First-principles data

a-Si3N4 surface bearing 4.3 NH2 groups and 4.3 NH groups per nm², reaction N-H* + SiH2(NEt2)2 → N-SiH2(NEt2)* + HNEt2 (SiH2(NEt2)2 = bis(diethylamino)silane), surface cell area 2.33 nm² by r2SCAN+rVV10 (remark: one patch of a glass that a learned potential made; the slab has a lower form) => d_TS(H–N) of the bond formed in the reaction 1.34 angstrom, d_TS(Si–N) of the bond formed in the reaction 1.91 angstrom, d_TS(N–H) of the bond cleaved in the reaction 1.31 angstrom, d_TS(Si–N) of the bond cleaved in the reaction 1.91 angstrom, TS imaginary frequency (lower bound) 1369 cm⁻¹, zero-point vibrational energy (ZPVE) correction to the transition-state energy vs separated reactants -0.03 eV
bare TiN(100) slab, reaction SiH3(nBu) → C4H11Si* + H* (by C-H scission, with the H going to the surface's N; SiH3(nBu) = butylsilane), surface cell area 1.16 nm² by r2SCAN+rVV10 => d_TS(H–N) of the bond formed in the reaction 1.30 angstrom, d_TS(C–H) of the bond cleaved in the reaction 1.56 angstrom, TS imaginary frequency (lower bound) 1394 cm⁻¹
amorphous Ta2O5 film surface with an areal OH density of 4.7/nm², reaction C6H6N* + H2O → aniline + OH* at a full inhibitor layer of aniline (bound by aniline + OH* → C6H6N* + H2O; 3.9 per nm²), surface cell area 1.27 nm² by r2SCAN+rVV10 (remark: one patch of a glass that a learned potential made; the slab has a lower form) => d_TS(H–N) of the bond formed in the reaction 1.39 angstrom, d_TS(O–Ta) of the bond formed in the reaction 2.10 angstrom, d_TS(O–H) of the bond cleaved in the reaction 1.14 angstrom, d_TS(N–Ta) of the bond cleaved in the reaction 2.21 angstrom, d_TS(C–Ta) of the bond cleaved in the reaction 3.33 angstrom, TS imaginary frequency (lower bound) 1081 cm⁻¹
aminated m-HfO2(001) (3.8 μ-NH2 and 3.8 μ-OH per nm²), reaction N-H* + SiMe3(NMe2) → N-SiMe3* + HNMe2 (SiMe3(NMe2) = (dimethylamino)trimethylsilane), surface cell area 1.06 nm² by r2SCAN+rVV10 (remark: the slab has a lower form) => d_TS(H–N) of the bond formed in the reaction 1.04 angstrom, d_TS(Si–N) of the bond formed in the reaction 2.52 angstrom, d_TS(N–H) of the bond cleaved in the reaction 1.86 angstrom, d_TS(Si–N) of the bond cleaved in the reaction 1.89 angstrom, TS imaginary frequency (lower bound) 132 cm⁻¹, zero-point vibrational energy (ZPVE) correction to the transition-state energy vs separated reactants 0.08 eV
α-cristobalite SiO2(101) with single silanols (one OH per surface Si) at 4.9 per nm², reaction O-Mo(NMe2)3* → O-Mo(NMe2)(NMeCH2)* + HNMe2 (hydrogen transfer between ligands; following O-H* + Mo(NMe2)4 → O-Mo(NMe2)3* + HNMe2; the grafted Mo is bonded to one O of the surface), 1.63 nm² supercell by r2SCAN+rVV10 => d(H–N) at the TS (bond formed) 1.37 angstrom, d(Mo–C) at the TS (bond formed) 2.28 angstrom, d(C–H) at the TS (bond cleaved) 1.39 angstrom, d(Mo–N) at the TS (bond cleaved) 2.14 angstrom, lower bound on ν_imag at the transition state 1396 cm⁻¹
hydroxylated wurtzite ZnO(0001) surface with a bridging OH density of 5.6 nm⁻², reaction O-H* + O-Sn(NMe2)3* → (O)2Sn(NMe2)2* + HNMe2 (later ligand exchange; following O-H* + Sn(NMe2)4 → O-Sn(NMe2)3* + HNMe2; the grafted Sn is bonded to one O and one OH of the surface), 1.08 nm² supercell by r2SCAN+rVV10 (remark: the polar slab has an unscreened field) => d(H–N) at the TS (bond formed) 1.32 angstrom, d(O–H) at the TS (bond cleaved) 1.21 angstrom, d(Zn–N) at the TS (bond cleaved) 4.11 angstrom, d(Sn–N) at the TS (bond cleaved) 2.24 angstrom, lower bound on ν_imag at the transition state 1117 cm⁻¹
bixbyite In2O3(111) with a bridging hydroxyl coverage of 3.4 OH/nm², reaction O-H* + Hf(NEtMe)4 → O-Hf(NEtMe)3* + HNEtMe (first ligand exchange), 1.78 nm² supercell by r2SCAN+rVV10 => d(H–N) at the TS (bond formed) 1.33 angstrom, d(Hf–O) at the TS (bond formed) 2.13 angstrom, d(O–H) at the TS (bond cleaved) 1.21 angstrom, d(Hf–N) at the TS (bond cleaved) 2.23 angstrom, lower bound on ν_imag at the transition state 857 cm⁻¹
monoclinic ZrO2(-111), hydroxylated (4.5 bridging OH per nm²), reaction C6H6N* + H* → aniline at a full inhibitor layer of aniline (bound by aniline + OH* → C6H6N* + H2O; 2.3 per nm²), surface cell area 1.33 nm² by r2SCAN+rVV10 => d_TS(H–N) of the bond formed in the reaction 1.38 angstrom, d_TS(O–H) of the bond cleaved in the reaction 1.18 angstrom, d_TS(N–Zr) of the bond cleaved in the reaction 2.35 angstrom, TS imaginary frequency (lower bound) 870 cm⁻¹, ΔE_ZPE‡ -0.11 eV
H-terminated Si(111) with one H per top-layer Si atom, reaction Si-H* + SiMe3(NMe2) → Si-SiMe3* + HNMe2 (ligand exchange on a hydrogen-ended surface), 1.15 nm² supercell by r2SCAN+rVV10 => d(H–N) at the TS (bond formed) 1.02 angstrom, transition-state interatomic distance of the Si–Si bond made in the reaction 2.67 angstrom, d(Si–H) at the TS (bond cleaved) 2.73 angstrom, d(Si–N) at the TS (bond cleaved) 2.19 angstrom, lower bound on ν_imag at the transition state 57 cm⁻¹
OH-covered a-InGaZnO4 with 6.9 OH nm⁻², reaction O-Zr(NMe2)3* + H2O → O-Zr(NMe2)2(OH)* + HNMe2 (co-reactant's ligand exchange; following O-H* + Zr(NMe2)4 → O-Zr(NMe2)3* + HNMe2; the grafted Zr is bonded to one O and one OH of the surface), 1.16 nm² supercell by r2SCAN+rVV10 (remark: one patch of a glass that a learned potential made) => d(H–N) at the TS (bond formed) 1.39 angstrom, d(Zr–O) at the TS (bond formed) 2.36 angstrom, d(O–H) at the TS (bond cleaved) 1.14 angstrom, d(Zr–N) at the TS (bond cleaved) 2.24 angstrom, lower bound on ν_imag at the transition state 650 cm⁻¹
AlN(0001) with 75% of the surface Al atoms bearing NH2 and 25% bearing NH3, reaction NH2* + EtOH → OEt* + NH3 (EtOH = ethanol), surface cell area 1.00 nm² by r2SCAN+rVV10 (remark: an unconfirmed saddle; the polar slab has an unscreened field) => d_TS(H–N) of the bond formed in the reaction 1.01 angstrom, d_TS(Al–O) of the bond formed in the reaction 2.10 angstrom, d_TS(O–H) of the bond cleaved in the reaction 2.09 angstrom, d_TS(Al–N) of the bond cleaved in the reaction 2.06 angstrom, TS imaginary frequency (lower bound) 44 cm⁻¹
a-Si2N2O with mixed termination (1.7 NH2 + 3.4 OH + 3.4 NH per nm²), reaction N-H* + HfCp(NMe2)3 → N-Hf(C5H5)(NMe2)2* + HNMe2 (HfCp(NMe2)3 = (cyclopentadienyl)tris(dimethylamido)hafnium), surface cell area 1.18 nm² by r2SCAN+rVV10 (remark: one patch of a glass that a learned potential made; the slab has a lower form) => d_TS(H–N) of the bond formed in the reaction 1.39 angstrom, d_TS(Hf–N) of the bond formed in the reaction 2.51 angstrom, d_TS(N–H) of the bond cleaved in the reaction 1.23 angstrom, TS imaginary frequency (lower bound) 966 cm⁻¹
hydroxylated alpha-Al2O3 (0001) surface with 15.3 bridging OH groups per square nanometre, reaction O-H* + SiH(NMe2)3 → O-SiH(NMe2)2* + HNMe2 (first ligand exchange), 1.37 nm² supercell by r2SCAN+rVV10 => d(H–N) at the TS (bond formed) 1.06 angstrom, d(Si–O) at the TS (bond formed) 2.57 angstrom, d(O–H) at the TS (bond cleaved) 1.78 angstrom, d(Si–N) at the TS (bond cleaved) 1.87 angstrom, lower bound on ν_imag at the transition state 98 cm⁻¹
amorphous WO3 with 4.1 OH/nm² (model of the native oxide on W), reaction O-H* + Ru(EtCp)(NC4H4) → O-Ru(EtCp)* + pyrrole (Ru(EtCp)(NC4H4) = (ethylcyclopentadienyl)(pyrrolyl)ruthenium), surface cell area 1.46 nm² by r2SCAN+rVV10 (remark: one patch of a glass that a learned potential made) => d_TS(H–N) of the bond formed in the reaction 1.03 angstrom, d_TS(Ru–O) of the bond formed in the reaction 2.54 angstrom, d_TS(O–H) of the bond cleaved in the reaction 2.81 angstrom, d_TS(Ru–N) of the bond cleaved in the reaction 2.72 angstrom, smallest of the 4 scissile ruthenium–carbon bond distances at the transition state 2.16 angstrom, longest ruthenium–carbon distance in the transition state among the 4 such bonds broken in the reaction 2.67 angstrom
wurtzite-type CoO(0001) surface with a bridging OH coverage of 5.7 nm⁻² (model of the native oxide of Co), reaction C6H6N* + H2 → aniline + H* at a full inhibitor layer of aniline (bound by aniline + OH* → C6H6N* + H2O; 3.6 per nm²), surface cell area 1.40 nm² by r2SCAN+rVV10 (remark: the reference surface relaxed to a lower form; the surface rearranged as it relaxed) => d_TS(H–N) of the bond formed in the reaction 1.42 angstrom, d_TS(H–Co) of the bond formed in the reaction 1.68 angstrom, H-H distance at the transition state, for a bond that the reaction breaks 0.96 angstrom, shorter of the two scissile nitrogen–cobalt bond distances at the transition state 1.99 angstrom, nitrogen–cobalt distance in the transition state for the longer of the two such bonds broken in the reaction 3.19 angstrom, TS imaginary frequency (lower bound) 762 cm⁻¹
Ge(100)-(2×1), with one SH and one H on each dimer, and every SH on the same side of the row, reaction S-H* + Hf(NMe2)4 → S-Hf(NMe2)3* + HNMe2 (first ligand exchange), 1.28 nm² cell by r2SCAN+rVV10 (remark: the reference surface relaxed to a lower form) => d(H–N) at the TS (bond formed) 1.61 angstrom, d(Hf–S) at the TS (bond formed) 4.17 angstrom, d(S–H) at the TS (bond cleaved) 1.48 angstrom, d(Hf–N) at the TS (bond cleaved) 2.10 angstrom, lower bound on ν_imag at the transition state 218 cm⁻¹
unpassivated Ir(111) surface, reaction N2H4 → NHNH2* + H* (dissociative adsorption), 1.02 nm² supercell by r2SCAN+rVV10 => d(H–N) at the TS (bond cleaved) 1.47 angstrom, lower bound on ν_imag at the transition state 1066 cm⁻¹